Calculated properties

Task: estimate the HSE06 result for a P dopant on a N site (PN) (site 1 of 2) in Ti8N3O (space group C2/m, #12) (on 1 of 9 sublattice sites).
Answer: density of states within about 0.4 eV of the Fermi level 0.426 states/eV per atom

Q: What does WC give for cubic calcium zirconium hexafluoride(001) surface (12.8 Å slab)?
A: The electron affinity is 2.77 eV.

Q: What does MACE-MPA-0 (machine-learned potential) give for Pt3Ni4Al7 (space group P4/mmm, #123)?
A: The shear modulus (Hill average) is 49.75 GPa, the Young's modulus (Hill average) is 137.0 GPa, the elastic constant C11 is 223.2 GPa, the elastic constant C12 is 157.7 GPa, the elastic constant C13 is 177.7 GPa and the elastic constant C33 is 201.8 GPa.

Q: What does PBEsol give for Hf3Sc3Ru4Ga2 (space group I4/mmm, #139)?
A: The volume is 16.8 Å³ per atom.

Q: What does r2SCAN+D4 give for an As dopant on a Te site (AsTe) (site 4 of 5) in Cd2Zn3Te5 (space group R3m, #160) (on 1 of 20 sublattice sites)?
A: The substitution energy is 1.41 eV.

Q: What does MS2 give for a neutral N-on-C antisite (NC) (site 3 of 3) in Nb6C5N (space group P-31m, #162) (36-atom cell, μi = μi(pure element)) (remark: doubtful: it includes the strain energy of another functional's geometry)?
A: The formation energy is -1.60 eV.

Q: What does r2SCAN give for indium monobismuthide(11-20) surface (space group P63mc, #186) (9.5 Å slab)?
A: The surface energy is 0.27 J/m².

Task: estimate the LC-ωPBE result for MgGeSbAs (space group I212121, #24).
Answer: theoretical band gap 5.05 eV

Task: estimate the PBEsol result for GaAlSSe2 (space group Cc, #9).
Answer: transverse speed of sound in a polycrystal 2.316 km/s and elastic Debye temperature 266.4 K

Task: estimate the r2SCAN result for a neutral Sb vacancy (VSb) (site 2 of 6) in InAl5Sb6 (space group Pm, #6) (24-atom cell, μi = μi(pure element)).
Answer: formation energy 3.37 eV

Task: estimate the LDA result for the (010) surface of Rb2AgTaS4 (space group Fddd) (13.5 Å film).
Answer: ionization potential 4.79 eV

Task: estimate the PBEsol result for a Ru dopant on an Al site (RuAl) in 2H-copper aluminum dioxide (12.5% Ru substitution).
Answer: net spin moment of the cell 1 μB and largest spin moment on one atom 0.618 μB

Task: estimate the r2SCAN+rVV10 result for SrPtTeO6(11-20) surface (space group P312, #149) (10.5 Å slab).
Answer: electron affinity 5.07 eV

Task: estimate the vdW-DF-cx result for a 2D slab of WMoS3Se (space group C2/m, #12) (1L) (remark: doubtful).
Answer: electron affinity 3.96 eV

Q: What does SevenNet-0 (machine-learned potential) give for a Ni dopant on a Cr site (NiCr) in NaCrSe2 (space group P-3m1, #164) (on 1 of 9 sublattice sites)?
A: The substitution energy is 1.33 eV.

Task: estimate the LDA result for a Pd dopant on an Ag site (PdAg) (site 3 of 4) in Co3Ag2 (space group P3m1, #156) (25% Pd substitution) (remark: doubtful: the run may have ended in a false, metastable or unconverged electronic or spin state).
Answer: density of states within about 0.4 eV of the Fermi level 1.181 states/eV per atom, spin polarisation near the Fermi level -31.66 %, net spin moment of the cell 8.073 μB and largest spin moment on one atom 1.693 μB

Q: What does r2SCAN give for In2GaAlO6 (space group R-3, #148)?
A: The bulk modulus is 170 GPa.

Q: What does HSE06+D3 give for a 2D slab of ZrPt2Se5Te (space group Cm, #8) (2 layers thick)?
A: The theoretical band gap is 1.05 eV.

Task: estimate the PBEsol result for a neutral Pt vacancy (VPt) (site 2 of 4) in La2MnPt9 (space group P4/mmm, #123) (24-atom cell, μi = μi(pure element)).
Answer: formation energy 0.85 eV

Task: estimate the SevenNet-0 (machine-learned potential) result for YSc2S3 (space group P-3m1).
Answer: formation energy -1.92 eV per atom

Q: What does rev-vdW-DF2 give for AsP5 (space group Cm, #8)?
A: The volume is 20.0 Å³ per atom.

Q: What does HSE06 give for Ti5Cu3 (space group Im-3m, #229)?
A: The highest zone-centre vibration of the computed cell is 224.7 cm⁻¹.

Q: What does PET-OMat-S (machine-learned potential) give for Hf15Te10Br2 (space group Cm, #8) (middle dopant pair)?
A: The interaction energy of the pair (negative for attraction) is -0.077 eV.

Task: estimate the DD-RSH-CAM+SOC result for In substituting for Al (site 1 of 3) in Al3B3P4As2 (space group Cm) (1 in 6).
Answer: theoretical widest gap near the Fermi level 0.917 eV and theoretical gap between filled and empty levels 0.917 eV